Computed values

Q: What does r²SCAN give for brittle cleavage along a (100) sheet of Ge solutes occupying Cu lattice sites in Cu (Fm-3m) (3.92 Ge per nm² or 1 per 4 primitive cells of the plane, neutral cell, cut between atomic planes 1.79 Å apart)?
A: The traction (at a rigid opening of 0.25 Å) is 16.6 GPa, the traction (at a rigid opening of 0.45 Å) is 20.5 GPa, the traction (at a rigid opening of 0.53 Å) is 20.8 GPa, the traction (at a rigid opening of 0.65 Å) is 20.3 GPa, the traction (at a rigid opening of 0.9 Å) is 17.6 GPa and the traction (at a rigid opening of 1.4 Å) is 10.6 GPa.